DFT results

When monoclinic NH4Co(HCO2)Cl2 (space group C2/c) is calculated with r2SCAN+U+rVV10, the electron density of states mass is 16 m_e, the effective density of conduction states at 300 K is 1.7e+21 per cm³, the distance to the next conduction band of its spin is 0.78 eV, the hole mass is 3.9 m_e, the hole density of states mass is 5.2 m_e and the effective density of valence states at 300 K is 3e+20 per cm³. When monoclinic Ba3CuTi2O8 (space group C2/m) is calculated with r2SCAN, the distance to the next valence band of its spin is 0.65 eV and the distance to the valence top of the other spin is 0.52 eV. We ran r2SCAN on trigonal La2Pd6Au (space group P-3m1) and found that its states at the Fermi level is 0.24 per eV per atom. When monoclinic K3Pr2AcO6 (space group C2/m) is calculated with HSE06 (remark: 4f levels left out), the calculated band gap is 5.01 eV. We ran r2SCAN on triclinic NaAu(IO3)4 (space group P1) and found that its electron effective mass is 4.90 m_e. We ran r2SCAN+rVV10 on orthorhombic K2InTe2 (space group Cmc21) and found that its interband ε2 (0.5 eV) is 0.13, its interband ε2 (0.75 eV) is 0.00, its interband ε2 (1 eV) is 0.00, its interband ε2 (1.25 eV) is 0.00, its interband ε2 (1.5 eV) is 0.22 and its interband ε2 (2 eV) is 1.8. When orthorhombic SrCuNi2F8 (space group Cmmm) is calculated with HSE06, the calculated band gap is 4.54 eV. We ran r2SCAN on hexagonal Ce2PdSi3 (space group P6/mmm) and found that its mean Bader charge (Ce) is 1.50 e, its mean Bader charge (Pd) is -1.17 e and its mean Bader charge (Si) is -0.61 e. When trigonal KGaUBr6 (space group P-31c) is calculated with r2SCAN+U, the site moments (U) is 1.97 μB. We ran r2SCAN on Pd4Pt4In (space group I4/mmm) and found that its unscreened plasma energy of free electrons is 5.71 eV, its least unscreened plasma energy over polarisations is 5.45 eV, its lowest plasmon is 22.03 eV, its plasmonic quality −ε1/ε2 at 633 nm is 0.82, its sunlight absorbed by an opaque piece is 26 % and its daylight through a 10 nm film is 23 %. When HoRh6Ge4 (space group P-6m2) is calculated with r2SCAN, the bulk modulus is 199 GPa. We ran r2SCAN on Ni2RuRh (space group I-4m2) and found that its resistivity times mean free path along worst axis is 14.3 ×10⁻¹⁶ Ω m². When monoclinic Zr2TiNi3PdAs4 (space group Pm) is calculated with r2SCAN, the mean Bader basin volume (Zr) is 13.6 Å³, the mean Bader basin volume (Ti) is 10.3 Å³, the mean Bader basin volume (Ni) is 13.2 Å³, the mean Bader basin volume (Pd) is 17.8 Å³ and the mean Bader basin volume (As) is 20.5 Å³. We ran r2SCAN on monoclinic Sr2Pd6CuGe (space group C2/m) and found that its field gradient Vzz (Sr) is 0.66 ×10²¹ V/m², its field gradient's asymmetry (Sr) is 0.23, its quadrupole coupling size (Sr) is 4.87 MHz, its highest NQR line (Sr) is 0.807 MHz, its field gradient Vzz (Cu) is -4.19 ×10²¹ V/m² and its field gradient's asymmetry (Cu) is 0.31. When orthorhombic Ca2AlSi3 (space group Imm2) is calculated with r2SCAN, the volume is 21.0 Å³/atom. We ran r2SCAN on trigonal Mg3Ir2ZnSi2 (space group P3m1) and found that its shear modulus is 77.0 GPa, its Young's modulus is 192 GPa, its Poisson ratio is 0.25, its density is 7.49 g/cm³, its hydrostatic bulk modulus is 119 GPa and its universal anisotropy index is 0.31.